Calculated properties

HISS run on Hf2PdAu3 (P4mm, No. 99), (110) facet, thickness t = 9.9 Å finished: calculated energy gap = 0.0 eV
HISS run on Rb3Li2I5 (Immm, No. 71), (010) facet, thickness t = 9.1 Å finished: calculated energy gap = 4.5 eV
r²SCAN run on LaBrI2 (P21/m), (001) surface, 15.0 Å film finished: calculated energy gap = 2.8 eV
HISS run on SrSbO2Cl (P2_1/m, No. 11) finished: calculated energy gap = 5.0 eV
HSE run on Mn8Si (I4/mmm, No. 139) finished: calculated energy gap = 0.0 eV
HSE run on Zr3NbN3 (Cmcm, No. 63), (010) facet, thickness t = 9.0 Å finished: calculated energy gap = 0.0 eV
PBEsol+DMFT run on IrCoAl2 (P4/mmm, No. 123), (110) facet, thickness t = 6.2 Å finished: calculated energy gap = 0.0 eV
GGA-PBEsol run on Zr2MoB6 (P6/mmm), (10-10) surface, 4.6 Å film finished: calculated energy gap = 0.0 eV
vdW-DF-cx run on Bi2Sb2S3Te3 (P2/m, No. 10), atomically thin sheet, 1L (remark: doubtful: the gap is so narrow that the bands may be crossed or inverted) finished: calculated energy gap = 0.1 eV
HSE run on Nb4BSi (P4/mcc, No. 124), (101) facet, thickness t = 7.6 Å finished: calculated energy gap = 0.0 eV
GW (G0W0@r2SCAN) run on ScTlSe2 (R-3m, No. 166) finished: calculated energy gap = 1.2 eV
SCAN+rVV10 run on AgZn4 (I4/m, No. 87) finished: calculated energy gap = 0.0 eV
B3PW91 run on Mg2CdHgSe4 (I-4, No. 82) finished: calculated energy gap = 2.4 eV
AM05 run on InBi (P-6m2), (11-20) surface, 5.1 Å film finished: calculated energy gap = 0.0 eV
HSE run on MgNi2Al (Fm-3m), (110) surface, 6.2 Å film finished: calculated energy gap = 0.0 eV
HISS+SOC run on Bi2STeI2 (Pm, No. 6), atomically thin sheet, 1L finished: calculated energy gap = 1.2 eV